We ran optB88-vdW on rev-vdW-DF2 geometries on an ordered monolayer of the amine C4H11N (R-NH2 → RNH2*, R = butyl) on clean copper (111) surface (molecules packed at 3.64 per nm², 1 to a cell) (remark: not checked against measurements; noisy by about 0.05 eV) and found that its bare-substrate work function is 5.08 eV.